First-principles data

Calculations on a Ta substitutional on Hf (Ta_Hf) in m-HfO₂ (charge 0, spin 1/2, about C1 symmetry, nucleus: Hf with 7 O at 2.04 to 2.24 Å, 3.42 Å from the atom with the most spin) with HSE06 (remark: hardly checked against measurements for such a metal; the isotropic part lacks core polarization) yield a ¹⁷⁷Hf A-tensor eigenvalue of smallest magnitude of 22.2 MHz, a principal component of A(¹⁷⁷Hf) with the second-largest magnitude of 23.2 MHz and a ¹⁷⁷Hf HFC principal value A_ii (greatest in magnitude) of 23.8 MHz.